* amorphous In-Ga-Zn-O (In:Ga:Zn = 5:1:6), H on metal at an O vacancy holding two H (charge 0): HSE06 on r2SCAN geometries (remark: such values missed their lab check, which had only other elements; a learned potential made the glass; some sites include a lasting rearrangement of the glass) size of the quadrupole coupling C_Q of ²H (mean over 8 sites) 0.058 MHz, size of the quadrupole coupling C_Q of ²H (lowest of 8 sites) 0.041 MHz, size of the quadrupole coupling C_Q of ²H (highest of 8 sites) 0.086 MHz, scatter (1σ) of the size of the quadrupole coupling C_Q of ²H (over 8 sites) 0.017 MHz
* monoclinic As2Se3, Hf substitutional on As (Hf_As), 4e site, 3-fold Se coordination, ⟨d⟩ = 2.42 Å: DD-RSH-CAM (remark: this method missed its lab check) highest stable charge 1 e